Computed values

| Compound | Symmetry | System | Theory | Remark | Result |
|---|---|---|---|---|---|
| Ta2NbW3 | Cmmm, orthorhombic | neutral W on the Ta site (site 2 of 3), pure-element reservoirs, 36-atom supercell | DFT (PBEsol) | - | energy of formation -0.07 eV |
| Ni5As2 | C2/c, monoclinic | neutral vacancy on the Ni sublattice (13-fold site), nickel-rich, 28 atoms/cell | SevenNet-l3i5 (machine-learned potential) | - | energy of formation 0.45 eV |
| WMo2Ge6 | Immm | (010) surface, 4.1 Å film | HSEsol | doubtful: it includes the strain energy of another functional's geometry | surface energy per unit area 1.96 J m-2 |
| B11 TiAu | P4/nmm | W substituting for Au, 1 in 16 | MACE-MPA-0 (machine-learned potential) | - | substitution energy 2.01 eV |